Task: estimate the r²SCAN, against HSE06's band edges result for V on Ge's site in SrGeO3 (Pm-3m).
Answer: donor depth below Ec 0.11 eV and distance of the deepest charge transition level from the closer band edge 0.11 eV

Task: estimate the r²SCAN, against HSE06's band edges result for Zr at the vanadium position in magnesium metavanadate (No. 12).
Answer: donor depth below Ec 2.53 eV, acceptor level position above Ev 1.69 eV, distance of the deepest charge transition level from the closer band edge 1.69 eV, defect-related photoluminescence (PL) peak energy 1.95 eV and classical capture barrier height in the configuration coordinate diagram 1.23 eV

Task: estimate the a hydrogen-like model (on r²SCAN's band mass) result for interstitial Li in Ag2Ga2Se3S (C2) (remark: a hydrogen-like estimate).
Answer: donor depth below Ec 0.02 eV and distance of the deepest charge transition level from the closer band edge 0.02 eV

Q: What does r²SCAN, against HSE06's band edges give for interstitial O in Sr3Ga4O9 (P-1)?
A: The donor depth below Ec is 3.50 eV, the acceptor level position above Ev is 2.62 eV and the distance of the deepest charge transition level from the closer band edge is 2.02 eV.

Task: estimate the a hydrogen-like model (on r²SCAN's band mass) result for As at the Ge position in orthorhombic antiperovskite Ca3GeO (No. 62) (remark: a hydrogen-like estimate).
Answer: donor depth below Ec 0.00 eV and distance of the deepest charge transition level from the closer band edge 0.00 eV

Q: What does r²SCAN, against HSE06's band edges give for the H interstitial in K3AuSn4 (No. 59)?
A: The donor depth below Ec is 0.17 eV, the distance of the deepest charge transition level from the closer band edge is 0.17 eV, the acceptor level position above Ev is 0.62 eV and the formation energy of H_i⁺ at the VBM is 0.86 eV.

Task: estimate the r²SCAN, against HSE06's band edges result for the Fe interstitial in La3ScO6 (No. 148).
Answer: donor depth below Ec 1.58 eV, acceptor level position above Ev 4.69 eV and distance of the deepest charge transition level from the closer band edge 2.32 eV

Task: estimate the r²SCAN+rVV10, against HSE06's band edges result for interstitial Cl in tetradymite-type Bi2Te2Se (R-3m).
Answer: donor depth below Ec 0.22 eV, acceptor level position above Ev 0.49 eV and distance of the deepest charge transition level from the closer band edge 0.22 eV